Calculated properties

cubic aluminum arsenide, diffusion of Al-site Zn via Al vacancies, path: the lowest for long-range travel, charge -4; r²SCAN (remark: the pair may not be bound; a rival form or path lies close; not checked against measurements); lowest principal value of the migration dipole tensor, P_saddle − ⟨P_ground⟩ with the ground state averaged over its orientations (positive when it dilates the lattice): -3.9 eV; intermediate principal value of the saddle-point elastic dipole tensor relative to the orientation-averaged ground state (positive = expansive): -1.7 eV; highest principal value of the activation elastic dipole tensor (saddle point minus orientation-averaged ground state, positive for expansion): 4.1 eV
A-lanthanum(III) oxide, Ca_{i} migration, path: the lowest for long-range travel within one plane, charge +2; GGA-PBEsol (remark: not checked against measurements); lowest principal value of the migration dipole tensor, P_saddle − ⟨P_ground⟩ with the ground state averaged over its orientations (positive when it dilates the lattice): -0.8 eV; intermediate principal value of the saddle-point elastic dipole tensor relative to the orientation-averaged ground state (positive = expansive): 1.4 eV; highest principal value of the activation elastic dipole tensor (saddle point minus orientation-averaged ground state, positive for expansion): 23.3 eV